Calculated properties

crystal, system, theory, remark, result
"In-Ga-Zn oxide (amorphous, 2:1:3 metal atomic ratio)", "interstitial H (charge 0; as H on metal; nearest metals Zn at 1.7 Å, Zn at 1.8 Å, Zn at 2.1 Å, Zn at 3.5 Å and Ga at 3.5 Å)", HSE, not checked against measurements; a learned potential made the glass; the structure isn't a minimum in HSE06, "−U/2 with U = E(q+1) + E(q−1) − 2E(q), positive if this form is never stable, counting only the hydride at -1 2.31 eV"
a-InGaZnO4 at a low density of 4.75 g/cm³, "O vacancy holding two H (charge +1; as two H on metals; the missing O was bonded to 1 In and 3 Zn; nearest metals Zn at 1.8 Å, In at 2.0 Å, Zn at 2.1 Å, Zn at 3.0 Å and Zn at 3.1 Å)", HSE, not checked against measurements; a learned potential made the glass; the structure isn't a minimum in HSE06, "relative energy referenced to the average of the two adjacent charge states (if positive, not stable at any Fermi level) 2.27 eV"
amorphous GaZnO_x (Ga/Zn = 1/2), "O vacancy (charge +1; the missing O was bonded to 2 Ga and 2 Zn; nearest metals Zn at 1.7 Å, Ga at 1.8 Å, Ga at 2.2 Å, Zn at 2.9 Å and Ga at 3.6 Å)", HSE, not checked against measurements; a learned potential made the glass, "relative energy referenced to the average of the two adjacent charge states (if positive, not stable at any Fermi level) 1.15 eV"